DFT results

Formula	System	Theory	Remark	Result
hydroxylated (0001) surface of wurtzite ZnO with 5.6 bridging OH groups per nm²	F atom (in C2F3O2; bonded to C; one of 3 alike) of the adsorbed product of the step OH* + CF3COOH → O2CCF3* + H2O, coverage 0.92 per nm²	r2SCAN+rVV10	the slab has an unscreened polarization field; the product may have lower forms	r(F-C) 1.34 angstrom; height relative to the topmost heavy atom of the surface before adsorption 3.3 angstrom
the Si-terminated fluorite CoSi2(111) / one sheet of graphene / Si-terminated fluorite CoSi2(111) junction	listed from the bottom up, matched at 3:7:3 surface cells, each crystal's close-packed rows turned from the last one's by 11° then 11°, the two leads aligned, taking the sheet's zigzag rows	vdW-DF-cx	the same calculation in r2SCAN missed its lab check; an idealized interface	work of adhesion (between the graphene and the upper CoSi2) 0.39 J/m²
H solute at the (11-22)[1-100] STGB in hcp Ru	interstitial, 1.06 solute atoms per nm²	LAK + Landauer transport	the same calculation in r2SCAN missed its lab check on pure metals' clean boundaries; may not be converged	additional specific resistance due to the solute 0.001 fΩ m²; specific resistance 0.395 fΩ m²; mean reflection coefficient for electrons 40.0 %; Landauer G/A 1.012 ×10¹⁵ S/m²
gas-phase dissociation MgCpH → MgCp + H	-	B2GP-PLYP-D3(BJ)//ωB97X-D3(BJ)	not checked against measurements	bond dissociation energy D_0 2.93 eV